## interstitial N at the coincidence interface of Al-terminated θ-CuAl2(001) with two sheets of graphene, most stable site, one solute atom per 1.08 nm², matched at 3:20 surface cells, rotated by 15°, graphene strained by 3.5% and -0.4%
r2SCAN+rVV10 results
remark: an idealized interface, with no sites tried inside the graphene
nearest Al neighbor distance of the N solute: 1.82 angstrom
q_Bader of the N solute: -2.37 e
m_Hirshfeld of the N solute: 0.00 Bohr magnetons
Voronoi polyhedral volume of the N solute atom: 13.1 Å3